DFT results

PBEsol+D3(BJ) predicts that the rock-salt zinc monoxide(110) surface [#225] (12.1 Å film) has a surface energy per unit area of 2.46 J m-2.